Calculated properties

Crystal, Case, Method, Remark, Harmonic normal-mode frequency [1/cm]
(0001)-oriented β-Si3N4 with 6.0 NH2 and 6.0 NH surface species per nm², "band of the wag of NH2 bonded to Ru and Si (one mode per cell) at the reacting site after the step Ru(dmbd)(CO)3 → Ru(dmbd)(CO)2* + CO (dmbd = 2,3-dimethylbutadiene), 1.5 nm² cell", PBEsol, such values missed their lab check in r2SCAN+rVV10; the product may have lower forms, 931